RPBE gives the (201) facet of Pt5Cd3 (P4/mmm) (remark: on (201), nearest to Pt) a DFT-RPBE H2 dissociation barrier starting from the gas-phase molecule of 0.18 eV, a transition-state energy ETS for dissociative adsorption of H2 with the RPBE functional of 0.18 eV and a final-state energy EFS for H2 dissociation (adjacent fragments, RPBE) of -0.54 eV. RPBE predicts that the (001) facet of Ti2CdN (C2/m) (remark: on (001), next to Cd) has a DFT-RPBE H2 dissociation barrier starting from the gas-phase molecule of 1.62 eV, a transition-state energy ETS for dissociative adsorption of H2 with the RPBE functional of 1.62 eV and a final-state energy EFS for H2 dissociation (adjacent fragments, RPBE) of 0.83 eV. RPBE gives the (0001) facet of Ni2Pt7 (P-31m) (remark: on (0001), next to Pt) a DFT-RPBE H2 dissociation barrier starting from the gas-phase molecule of 0.20 eV, a transition-state energy ETS for dissociative adsorption of H2 with the RPBE functional of 0.20 eV and a final-state energy EFS for H2 dissociation (adjacent fragments, RPBE) of -0.21 eV. RPBE gives the (001) facet of NiZn2 (Cmm2) (remark: on the Ni side of (001), next to Ni) a DFT-RPBE H2 dissociation barrier starting from the gas-phase molecule of 0.10 eV, an activation barrier Ea for H2(ads) dissociation calculated with the RPBE functional of 0.21 eV and a transition-state energy ETS for dissociative adsorption of H2 with the RPBE functional of 0.10 eV. RPBE predicts that the (101) facet of Pt3Ga2GeSi3 (Imm2) (remark: on the Si side of (101), nearest to Si) has a DFT-RPBE H2 dissociation barrier starting from the gas-phase molecule of 1.00 eV and a transition-state energy ETS for dissociative adsorption of H2 with the RPBE functional of 1.00 eV. RPBE predicts that the (110) facet of Cu4Pd12S7 (I-43m) (remark: on the CuPd2 side of (110), nearest to Pd) has a DFT-RPBE H2 dissociation barrier starting from the gas-phase molecule of 0.03 eV. RPBE gives the (110) facet of TaNb4S4 (I4/m) (remark: on (110), next to Nb) a DFT-RPBE H2 dissociation barrier starting from the gas-phase molecule of 0.28 eV, an activation barrier Ea for H2(ads) dissociation calculated with the RPBE functional of 0.41 eV, a transition-state energy ETS for dissociative adsorption of H2 with the RPBE functional of 0.28 eV and a final-state energy EFS for H2 dissociation (adjacent fragments, RPBE) of 0.14 eV. RPBE predicts that the (111) facet of LiIrAl2 (Fm-3m) (remark: on (111), next to Al and Ir) has a DFT-RPBE H2 dissociation barrier starting from the gas-phase molecule of 0.65 eV and a transition-state energy ETS for dissociative adsorption of H2 with the RPBE functional of 0.65 eV. RPBE gives the (11-22) facet of PdBi (P63/mmc) (remark: on (11−22), next to Pd) a DFT-RPBE H2 dissociation barrier starting from the gas-phase molecule of 0.65 eV, a transition-state energy ETS for dissociative adsorption of H2 with the RPBE functional of 0.65 eV and a final-state energy EFS for H2 dissociation (adjacent fragments, RPBE) of 0.55 eV. the study of a molecule's splitting in DFT (RPBE, on a path from the gas that only a learned potential relaxed) gives the (100) facet of FeCoSi2 (P21) (remark: on (100)) a DFT-RPBE H2 dissociation barrier starting from the gas-phase molecule of 0.00 eV. RPBE predicts that the (001) surface of WPtAg (P4/nmm) (remark: on (001), next to Ag) has a DFT-RPBE H2 dissociation barrier starting from the gas-phase molecule of 1.56 eV, a transition-state energy ETS for dissociative adsorption of H2 with the RPBE functional of 1.56 eV and a final-state energy EFS for H2 dissociation (adjacent fragments, RPBE) of 1.11 eV. RPBE predicts that the (001) facet of NiCu4Zn (C2) (remark: on (001), nearest to Ni) has a DFT-RPBE H2 dissociation barrier starting from the gas-phase molecule of 0.13 eV, an activation barrier Ea for H2(ads) dissociation calculated with the RPBE functional of 0.21 eV, a transition-state energy ETS for dissociative adsorption of H2 with the RPBE functional of 0.07 eV and a final-state energy EFS for H2 dissociation (adjacent fragments, RPBE) of -0.24 eV. RPBE gives the (11-20) facet of NdMo6As2S6 (R-3) (remark: on (11−20), next to As and Mo) a DFT-RPBE H2 dissociation barrier starting from the gas-phase molecule of 0.27 eV, an activation barrier Ea for H2(ads) dissociation calculated with the RPBE functional of 0.50 eV, a transition-state energy ETS for dissociative adsorption of H2 with the RPBE functional of 0.27 eV and a final-state energy EFS for H2 dissociation (adjacent fragments, RPBE) of 0.27 eV. RPBE gives the (001) surface of IrSiTe (Pbca) (remark: on (001), nearest to Ir) a DFT-RPBE H2 dissociation barrier starting from the gas-phase molecule of 0.19 eV and a transition-state energy ETS for dissociative adsorption of H2 with the RPBE functional of 0.19 eV. RPBE predicts that the (103) facet of Na3Sr2TaO6 (Fddd) (remark: on (103), nearest to O) has a DFT-RPBE H2 dissociation barrier starting from the gas-phase molecule of 0.08 eV and a transition-state energy ETS for dissociative adsorption of H2 with the RPBE functional of 0.08 eV. RPBE gives the (112) facet of Cu6GaGe (P4/mmm) (remark: on (112), next to Cu) a DFT-RPBE H2 dissociation barrier starting from the gas-phase molecule of 1.01 eV, a transition-state energy ETS for dissociative adsorption of H2 with the RPBE functional of 1.01 eV and a final-state energy EFS for H2 dissociation (adjacent fragments, RPBE) of -0.10 eV.